Compound & Space group & Case & Functional & Remark & Result \\
\hline
zirconium(IV) oxide (ZrO$_2$) & P4$_2$/nmc & (101) face, 8.8 Å film & r²SCAN & - & average distance from each atom to its closest neighbor 2.065 Å; film thickness t from the outermost nuclear positions 7.563 Å; separation of the closest pair of atoms 2.030 Å \\
RuNiAl$_2$ & P4/mmm & (110) face, 6.3 Å film & PBEsol & - & average distance from each atom to its closest neighbor 2.490 Å; film thickness t from the outermost nuclear positions 4.236 Å; separation of the closest pair of atoms 2.412 Å \\
potassium aluminium tetrafluoride (KAlF$_4$) & I-4m2 & (100) face, 11.0 Å film & PBE & doubtful & average distance from each atom to its closest neighbor 1.890 Å; separation of the closest pair of atoms 1.696 Å \\
AgCu & R-3m & (11-20) face, 9.6 Å film & r²SCAN & - & average distance from each atom to its closest neighbor 2.605 Å; film thickness t from the outermost nuclear positions 8.409 Å; separation of the closest pair of atoms 2.492 Å \\
L12 MnPt$_3$ & - & (111) face, 8.9 Å film & PBEsol & - & average distance from each atom to its closest neighbor 2.697 Å; film thickness t from the outermost nuclear positions 6.765 Å; separation of the closest pair of atoms 2.674 Å \\
ilmenite-type magnesium metastannate & R-3 & (0001) face, 9.5 Å film & PBE & - & average distance from each atom to its closest neighbor 2.010 Å; film thickness t from the outermost nuclear positions 7.650 Å; separation of the closest pair of atoms 1.914 Å \\
Ga$_5$As$_4$Sb & R3m & (11-20) face, 4.1 Å film & PBEsol & - & average distance from each atom to its closest neighbor 2.423 Å; film thickness t from the outermost nuclear positions 3.004 Å; separation of the closest pair of atoms 2.396 Å \\
Ga$_3$AlS$_6$ & Cm & (010) face, 3.7 Å film & PBE & - & average distance from each atom to its closest neighbor 2.255 Å; film thickness t from the outermost nuclear positions 3.465 Å; separation of the closest pair of atoms 2.228 Å \\